Computed values

Q: What does r2SCAN on HSE06 geometries give for Pt on Al's site in α-Al2O3 (space group R-3c) (charge -1, spin 1, about C3 symmetry, nucleus: O with 3 Al at 1.79 to 1.92 Å and 1 Pt at 2.09 Å, 2.09 Å from the atom with the most spin, mean of 3 alike) (remark: in a test radical the isotropic part was over 25% off the all-electron value)?
A: The isotropic ¹⁷O hyperfine coupling a is -35.4 MHz and the axial ¹⁷O hyperfine coupling b (A∥ = a + 2b) is -8.97 MHz.